DFT results

EAM (force field) run on PtCuAl3 in P3m1, +1% biaxial strain in the (0001) plane finished: average volume per atom = 16.0 Å3/atom